V2FeS6 [C2/m], uniaxially strained by +1% along [010] by rev-vdW-DF2 -> density of states within about 0.2 eV of the Fermi energy 0.388 states/eV per atom, strain energy 0.790 meV/atom, uniaxial stress (tension positive) 1.507 GPa
GaW2C [P63/mmc] by MS1 -> density of states within about 0.2 eV of the Fermi energy 0.512 states/eV per atom
AuCoRu6 [Pm-3] by LAK -> density of states within about 0.2 eV of the Fermi energy 1.000 states/eV per atom, DOS spin polarization near EF -5.99 %, maximum spin magnetic moment on a single atom 2.251 Bohr magnetons
Co2NiAl [P4/mmm] by PBEsol+SOC -> density of states within about 0.2 eV of the Fermi energy 1.228 states/eV per atom, maximum spin magnetic moment on a single atom 1.301 Bohr magnetons, largest single-atom μ_orb (magnitude) 0.074 Bohr magnetons
CdSr2GeN [P21/m] by rev-vdW-DF2 -> density of states within about 0.2 eV of the Fermi energy 0.450 states/eV per atom
PdTiSc2 [P4/mmm], fixed Sc2ZrPd cell by r2SCAN meta-GGA (remark: doubtful) -> density of states within about 0.2 eV of the Fermi energy 1.331 states/eV per atom, Fermi-surface average of vF 2.338 10⁵ m/s
Ti5MoRu4 [P4/mmm], +4.5% shear strain between [001] and [110] by DFT (PBEsol) -> density of states within about 0.2 eV of the Fermi energy 0.551 states/eV per atom, strain energy 7.127 meV/atom, shear stress 3.593 GPa
InIr2Y [P63/mmc] by SCAN -> density of states within about 0.2 eV of the Fermi energy 0.940 states/eV per atom
PO2 [I41/amd] by DFT-LDA -> density of states within about 0.2 eV of the Fermi energy 0.276 states/eV per atom
AuRu4Ta [F-43m], fixed TaFe4Au cell by DFT (PBEsol) -> density of states within about 0.2 eV of the Fermi energy 1.001 states/eV per atom, G_Hill 162.9 GPa, Young's modulus E in the Hill approximation 448.1 GPa, elastic stiffness constant C11 794.9 GPa, elastic stiffness constant C12 499.1 GPa, elastic stiffness constant C44 173.8 GPa
Fe5Cr3 [Cmmm], (001) plane strained biaxially by +2%, remaining dimensions unchanged by mBEEF (remark: doubtful) -> density of states within about 0.2 eV of the Fermi energy 0.753 states/eV per atom, DOS spin polarization near EF -36.99 %, maximum spin magnetic moment on a single atom 2.813 Bohr magnetons
ordered GeSSe0.5Te0.5 [Pm], ε_biax = +1.5% in the (100) plane by LAK -> density of states within about 0.2 eV of the Fermi energy 0.236 states/eV per atom
Ga2In2N2AsSb [C2] by DFT (PBEsol) -> density of states within about 0.2 eV of the Fermi energy 0.079 states/eV per atom
Co2RuTa [I4/mmm], ε_biax = -1.6% in the (001) plane by r2SCAN meta-GGA -> density of states within about 0.2 eV of the Fermi energy 0.714 states/eV per atom, Fermi-surface average of vF 3.365 10⁵ m/s, strain energy 10.57 meV/atom, average in-plane stress (σxx + σyy)/2 (tensile > 0) -8.372 GPa
Cr2WTaC4 [C2/m], fixed TaWV2C4 cell by DFT (PBEsol) -> density of states within about 0.2 eV of the Fermi energy 0.521 states/eV per atom, DOS spin polarization near EF 19.53 %, maximum spin magnetic moment on a single atom 1.435 Bohr magnetons
TaPtS4 [P2/m] by rev-vdW-DF2 -> density of states within about 0.2 eV of the Fermi energy 0.556 states/eV per atom